Computed values

hexagonal Ru2B3 (space group P63/mmc), palladium on the ruthenium site, 1 out of 16 by DFT (r2SCAN) → lattice parameter a 2.923 Å, c 12.73 Å, mean dopant–neighbour distance over the 7 closest atoms 2.230 Å, change in cell volume per atom 0.717 %
Sc3Te4 (space group Cmmm) by SG4 → mean density of states in a window of roughly ±0.4 eV centred on E_F 0.403 states/eV per atom
tetragonal Pd4SiP(110) surface (space group I41/amd), 6.0 Å thick by MS-PBEl (remark: doubtful) → mean density of states in a window of roughly ±0.2 eV centred on E_F 0.467 states/eV per atom
tetragonal Zr5Ru4Cu(101) surface (space group P4/mmm), 12.6 Å thick by DFT (r2SCAN) → work function φ 3.7 eV
cubic Rb2LiInF6 (space group Fm-3m), potassium on the rubidium site, 1 out of 8 by PET-OMat-S (machine-learned potential) → substitution energy E_sub 0.0 eV
cubic RbKHgTe (space group F-43m), lithium on the potassium site, 1 out of 8 by DFT (PBEsol) → calculated widest DOS gap near the Fermi level E_F 1.701 eV, calculated energy gap between occupied and unoccupied states 1.701 eV
cubic CrAsSe (space group P213) by PBEsol+DMFT → maximum PM-phase persistent d-shell moment 3.253 μ_B, largest unscreened (instantaneous) d-shell local moment 3.471 μ_B
triclinic Ge7S3SeTe3 (space group P1), neutral antisite selenium on the sulfur sublattice (site 2 of 3), 70-atom supercell, referenced to the pure elements by DFT (LDA) (remark: doubtful: it includes the strain energy of another functional's geometry) → defect formation enthalpy ΔH_f 0.1 eV
pyrite-type SiN2(001) surface, 6.7 Å thick by DFT (r2SCAN) → electron affinity 2.3 eV
In2Ga2N3As (space group Cm) by PET-OMat-S (machine-learned potential) → lowest zone-centre optic mode frequency (negative when imaginary) 61.64 cm^-1
rhombohedral ZnCd3O8 (space group R-3) by MACE-MPA-0 (machine-learned potential) → G_VRH 36.45 GPa, Young's modulus (Voigt–Reuss–Hill average) 99.30 GPa, maximum zone-centre vibrational frequency of the computational cell 758.0 cm^-1, E_mix (ref. ZnO2 and CdO2, both Pa-3) 15.99 meV atom⁻¹, Poisson's ratio (Hill) 0.362, polycrystalline P-wave velocity 5.299 km/s
chalcopyrite ZnGeAs2, tantalum on the germanium site, x_Ta = 10% by DFT (r2SCAN) → calculated widest DOS gap near the Fermi level E_F 0.451 eV, calculated energy gap between occupied and unoccupied states 0.451 eV; vs measured: undoped ZnGeAs2 (chalcopyrite, I-42d): band gap 1.15 eV (at Γ)